Calculated properties

* MgBiO₃ [R3, #146]: HSE06, with r2SCAN's spin-orbit correction theoretical band gap in the photodiode 1.98 eV
* Ge₃TeSe₂ [P3m1, #156]: r2SCAN with independent particles and HSE06's gap spread of the onset of absorption between polarisations 0.14 eV, electronic permittivity by independent particles 27.17, limiting solar efficiency of a film 500 nm thick 20.3 %, absorption coefficient at 589 nm 73.87 per μm